{"formula": "wurtzite zinc sulfide", "xc": "DD-RSH-CAM", "calculated minimum direct band gap [eV]": 4.148, "measured": "band gap 3.91 eV (2H, 2 K, gap at Gamma)"}
{"formula": "AlSiP", "sg": "P3m1", "case": "-4.5% uniaxial strain along [0001]", "xc": "HLE17", "calculated minimum direct band gap [eV]": 2.013}